Calculated properties

| compound | space group | case | theory | remark | relaxation energy (charge +3, from the geometry of charge +2) [eV] | Huang Rhys factor (charge +3, from the geometry of charge +2) | effective phonon energy (charge +3, along the +3/+2 configuration coordinate) [meV] | relaxation energy (charge +2, from the geometry of charge +3) [eV] | Huang Rhys factor (charge +2, from the geometry of charge +3) | effective phonon energy (charge +2, along the +3/+2 configuration coordinate) [meV] |
|---|---|---|---|---|---|---|---|---|---|---|
| monoclinic hafnia | No. 14 | Hfᵢ, N↑ − N↓ equivalent to 1 μB at q = +3 and 0 μB at q = +2 | DD-r²SCAN | such values missed their lab check | 0.92 | 30 | 24 | 0.78 | 26 | 22 |